Calculated properties

| Compound | Symmetry | Case | Functional | Remark | Result |
|---|---|---|---|---|---|
| chromium at the coincidence-lattice interface of copper (111) with the oxygen-terminated (0001) face of α-phase Al2O3 | - | area per solute 0.72 nm², supercell with 13:4 surface cells, rotation angle 13.9°, in-plane strains in Al2O3 of -4.2% and -4.2% | r²SCAN | this method missed its lab check; an idealized interface, with no sites tried inside the Al2O3; a lower, rearranged form isn't counted; the host has moments that may be an artifact; the conductor would break within itself first; the fracture surfaces are metastable; the bare oxygen-rich face may have a lower form | Δ(2γ_int) per solute atom in the Rice-Wang model, solute on the Cu fracture surface (negative = embrittling) 3.16 eV; solute-induced change in work of separation, with the solute on the Cu side after fracture 0.70 J m-2 |
| HfCl4 adsorbed on fluorinated bixbyite Y2O3(111) with 3.1 bridging F per nm² | - | non-dissociative adsorption, θ = 0.52 nm⁻² | ωB97M-V//r²SCAN+rVV10 | not checked against measurements; partly dissociated, with a bond stretched by over 18% | electronic adsorption energy ΔE_ads, exothermic negative -3.37 eV |
| polar orthorhombic (Pca21) ZrO2 with Ba on 3.12% of the cation sites and compensating vacancies on 1.56% of the O sites | - | stress-free, one quasi-random Zr31BaO63 cell, uniform polarization reversal with oxygen crossing the cation planes, through Pbcm | PBEsol | the same calculation in r2SCAN+rVV10 missed its lab check; real films switch at far lower fields | intrinsic coercive field from the maximum slope of the switching path, forward 14.8 MV/cm; theoretical intrinsic coercivity from the steepest slope of the polarization-reversal path, backward 14.8 MV/cm |
| low-density a-InGaZnO4 (ρ = 5.53 g/cm³) | - | O atom (bonded to 1 Ga and 2 Zn at 1.81 to 1.95 Å), defect-free, melt-quenched sample 6 | HSE06 on r²SCAN geometries | such values missed their lab check; a learned potential made the glass | ¹⁷O quadrupolar coupling constant C_Q 4.45 MHz |
| Ge-substituted ZrO2 (monoclinic, P21/c) with a Ge cation fraction of 25% | - | stress-free, Zr24Ge8O64 SQS supercell, one configuration | r²SCAN | not checked against measurements; the monoclinic phase is strongly distorted | ε∞ (mean) 4.72 |
| the second intermediate in the aqueous cleavage of the Si-O bond of Si(OH)2F-OSi(OH)3 (a cluster model of SiO2) by H2F3⁻ | - | 3 further explicit waters, etchant at 1 mol/L, associative path; at this point: adduct | B3LYP-D4/C-PCM | - | Si–O(leaving group) distance 1.934 Å |
| OSG (SiCOH) with a Si-CH2-Si to Si-O-Si ratio of 1:3 (Si32C16O48H32 cell) | - | one H2O molecule, bottleneck in one glass cell, saddle-point geometry, ring composition 9 Si + 1 C + 8 O, center-to-nearest-atom distance 2.16 Å in the unperturbed host, shortest contact r(H···O) = 1.68 Å | r²SCAN+rVV10 | the glass is a bond-switching model | sum of the net Bader charges of the molecule's atoms -0.02 e; internuclear distance of the longest bond in the molecule 0.969 Å; maximum displacement d_max of any glass atom 0.36 Å; host strain energy 0.41 eV |
| gas-phase reaction Ca(Me-amd)2 + H2O → Ca(OH)(Me-amd) + HMe-amd | - | Me-amd: N,N'-dimethylacetamidinato | ωB97M-V//PBE0-D3(BJ) | not checked against measurements; the saddle lies below the separated products; the reactants first form a complex; the barrier from the reactants' complex may be much higher | ΔH‡ (298 K), one step, relative to separated reactants -62.8 kJ mol⁻¹; single-step activation free energy from separated reactants at 298 K and 1 bar -19 kJ mol⁻¹; single-step activation free energy from separated reactants at 500 K and 1 bar 12 kJ mol⁻¹; single-step activation free energy from separated reactants at 700 K and 1 bar 42 kJ mol⁻¹ |
| amorphous SiO2 with 4.1 OH per nm² | - | (cyclopentadienyl)trimethoxohafnium adsorbed on a full inhibitor layer of (dimethylamino)trimethylsilane (bound by SiMe3(NMe2) + H* → SiC3H9* + C2H7N; 2.8 per nm²), 1.45 nm² cell | ωB97M-V//r²SCAN+rVV10 | not checked against measurements; one patch of a glass that a learned potential made; the slab has a lower form | E_ads of the molecule (negative = bound) -0.85 eV |
| substitutional C at the Al site 4.2 Å below the Al/Ru-terminated RuAl(110) surface | - | relaxed C position: off-site | rev-vdW-DF2 | - | h_C above the clean-surface top atomic plane -3.43 Å; shift of C from its lattice site 1.15 Å; C–Ru nearest-neighbour distance 2.02 Å; C–Al nearest-neighbour distance 2.12 Å; net Bader charge of C -0.85 e; maximal displacement magnitude among host atoms 0.29 Å |
| amorphous indium-zinc oxide (1:1 In:Zn) | - | In atom (bonded to 6 O; to 5 O without the defect; 3.35 Å from the defect) at an O vacancy (charge +2; the missing O was bonded to 4 In; nearest metals In at 2.3 Å, In at 2.3 Å, In at 2.3 Å, In at 2.5 Å and In at 3.3 Å) | LAK on r²SCAN geometries | such values missed their lab check, which had only other elements; a learned potential made the glass; the structure isn't a minimum in HSE06; includes a lasting rearrangement of the glass | ¹¹⁵In quadrupolar coupling constant C_Q 234 MHz |
| wurtzite AlN containing 25 at.% scandium relative to total cations | - | (0001) layer biaxially strained by +1%, one Al36Sc12N48 quasirandom cell, no configurational averaging | r²SCAN+rVV10 | - | mean Born effective charge of aluminum at right angles to the c axis 2.61 e; mean Z*33 of Al (3 ∥ c) 2.75 e; mean Born effective charge of scandium at right angles to the c axis 2.96 e; mean Z*33 of Sc (3 ∥ c) 3.28 e; mean Born effective charge of nitrogen at right angles to the c axis -2.70 e; mean Z*33 of N (3 ∥ c) -2.88 e |
| elementary step HCl(ads) + O(ads) → OH(ads) + Cl(ads) on Co(0001) | - | - | harmonic transition-state theory on RPBE//rev-vdW-DF2 | the path may rise further; only an estimate, as no saddle converged | log10 of the forward reaction rate per site in s⁻¹ at unit coverages and 200 °C 9.3; log10 of the forward reaction rate per site in s⁻¹ at unit coverages and 300 °C 9.7; log10 of the forward reaction rate per site in s⁻¹ at unit coverages and 400 °C 10.0; lg(k_rev/s⁻¹) at 300 °C, site-normalised, unit coverages 0.5 |
| free-standing (100) slab of tetragonal (P42/nmc) HfO2 with 12 cation layers | - | Miller indices referred to a 3.6 × 3.6 × 5.2 Å cell, clean surface | one-shot HSE06 on r²SCAN+rVV10 orbitals and geometries | this method missed its lab check; it may have no barrier to the lower form; only metastable; the k-mesh can miss a band edge | ionization energy from the bulk VBM at the surface with the higher vacuum level 7.87 eV; depth of the bulk valence band maximum below the lower of the two surface vacuum levels 6.91 eV |
| Σ11 (441)/(-2-25)[1-10] asymmetric tilt grain boundary in rock-salt MgO | - | - | HSE06 | from thin grains and few k-points, so it can be tenths of an eV off; the two grains' band edges are offset, which narrows the gap | calculated band gap Eg 3.74 eV; highest occupied level relative to the bulk valence band maximum 0.35 eV; energy of the lowest empty state relative to the bulk conduction-band edge -1.42 eV |
| HfZrO4 | Pc | Sb on Hf's site, polar orthorhombic phase, Hf and Zr in alternate (001) planes, charge -2, spin 1/2, about C1 symmetry, nucleus: Sb with 5 O at 2.04 to 2.45 Å, part of the defect, 3.32 Å from the atom with the most spin | HSE06 | this charge is never the stable one; a lower, rearranged state exists; the isotropic part lacks core polarization | isotropic HFCC a_iso of antimony-121 315 MHz; anisotropic ¹²¹Sb hyperfine constant b (A∥ = a + 2b) 36.8 MHz |